With dielectric-dependent PBE0, we obtain for amorphous La0.8Ti0.2O1.37N0.15 on 4H-SiC (remark: a learned potential made the glass) a calculated band-gap energy of the gate insulator of 4.384 eV. Calculations on Hf₂Sc₂O₇ deposited on ML tungsten diselenide with dielectric-dependent PBE0 (remark: a learned potential made the glass; this method failed its lab check) yield a calculated band-gap energy of the gate insulator of 6.078 eV. Calculations on Si₂Y₂O₇ deposited on ML tungsten diselenide with dielectric-dependent PBE0 (remark: a learned potential made the glass; this method failed its lab check) yield a calculated band-gap energy of the gate insulator of 7.296 eV. Calculations on Si₀.₆Lu₀.₄O₁.₈ deposited on 4H-SiC with dielectric-dependent PBE0 (remark: a learned potential made the glass) yield a calculated band-gap energy of the gate insulator of 7.532 eV. Calculations on Ti₀.₇Nb₀.₃O₁.₈₄N₀.₂ deposited on gallium nitride with dielectric-dependent PBE0 (remark: a learned potential made the glass) yield a calculated band-gap energy of the gate insulator of 4.100 eV. With dielectric-dependent PBE0, we obtain for Ho₀.₉Ca₀.₁O₁.₄₅ deposited on gallium nitride (remark: a learned potential made the glass; 4f levels left out) a calculated band-gap energy of the gate insulator of 5.457 eV. Calculations on Si₀.₇Nb₀.₃O₂.₁₅ deposited on ML molybdenum disulfide with dielectric-dependent PBE0 (remark: a learned potential made the glass; this method failed its lab check) yield a calculated band-gap energy of the gate insulator of 7.557 eV. Calculations on amorphous Ta0.7Zr0.3O2.35 on Ge with dielectric-dependent PBE0 (remark: a learned potential made the glass; this method failed its lab check) yield a calculated band-gap energy of the gate insulator of 5.543 eV.